ScReB2 (Pnma, #62), substrate: AlN(0001) by r2SCAN → strain at the best simple match to AlN(0001) 4.5 %, smallest cell that fits AlN(0001) within 2% 226 Å²